Computed values

Calculations on a (010) film of In5P4Sb (about 11 Å thick ({110} on the underlying cubic axes)) with TASK yield an ionization energy of 4.84 eV. With PBEsol+D3, we obtain for ordered Cd0.6Hg0.4Te (100) [Imm2] (film 4.6 angstroms in thickness) an ionization energy of 5.33 eV. With HISS, we obtain for the (100) surface of In2Al3N5 [C2] (10.9 Å film) an ionization energy of 4.73 eV. Calculations on the (100) surface of CdHg2Zn2Te5 [I-4m2] (6.7 Å film) with hybrid DFT (HSE06) yield an ionization energy of 5.44 eV. With hybrid DFT (HSE06), we obtain for Rb2SrSn2Se4 (100) [C2/m] (film 7.9 angstroms in thickness) an ionization energy of 5.04 eV. With DFT (r2SCAN), we obtain for the (010) surface of In5AsSb4 [Cm] (9.1 Å film) an ionization energy of 4.85 eV. Calculations on B2NP (100) [Pmn21] (film 10.0 angstroms in thickness) with MS0 yield an ionization energy of 5.60 eV. With HSEsol, we obtain for the (101) surface of Cu2ZnBr4 [I-42m] (14.9 Å film) an ionization energy of 6.63 eV. Calculations on Sr2MgBi2 (110) [Cmc21] (film 14.1 angstroms in thickness) with optB88-vdW yield an ionization energy of 2.67 eV. Calculations on a (010) film of CaInBr3 (about 14 Å thick, with Tl for the outermost In) with hybrid DFT (HSE06) yield an ionization energy of 5.67 eV. With BLYP, we obtain for Mg2Zn3S4Se (010) [Imm2] (film 7.8 angstroms in thickness) an ionization energy of 5.71 eV. With hybrid DFT (HSE06), we obtain for CdGaSbTe (11-20) [R3m] (film 4.4 angstroms in thickness) an ionization energy of 5.59 eV. With DFT (LDA), we obtain for Ca2AlBiO6 (010) [P21/c] (film 11.1 angstroms in thickness) an ionization energy of 6.30 eV. With hybrid DFT (HSE06), we obtain for CaCO3 (001) [P-1] (film 6.2 angstroms in thickness) an ionization energy of 7.01 eV. Calculations on Rb2Cd2OSe2 (010) [C2/m] (film 10.6 angstroms in thickness) with DFT (r2SCAN) yield an ionization energy of 4.77 eV. Calculations on La2Hf2O5Se2 (101) [I4/mmm] (film 4.0 angstroms in thickness) with r2SCAN+rVV10 yield an ionization energy of 5.16 eV.